First-principles data

crystal & symmetry & system & theory & remark & result \\
\hline
SrAl2Si2 & P-3m1 & Ga substituting for Si, 1 in 12 & PBEsol+D3(BJ) & doubtful: it includes the strain energy of another functional's geometry & substitution energy 0.59 eV \\
tantalum pentoxide & #65 & neutral Ta vacancy (V$_{Ta}$), Ta-rich limit, 28-atom supercell & PBE & - & E$_{f}$ 13.17 eV \\